| Formula | Space group | System | Functional | Result |
|---|---|---|---|---|
| TaNbAsP | Pc | Hf substituting for Nb, 1 in 8 | r²SCAN | lattice constant a 4.798 Å; lattice constant b 4.806 Å; lattice constant c 6.298 Å; mean distance from the doped site to its 6 nearest neighbours 2.615 Å; change in volume per atom 0.723 % |
| Ba2Ag4HfZrO8 | P-1 | - | PBEsol | formation energy -2.03 eV per atom |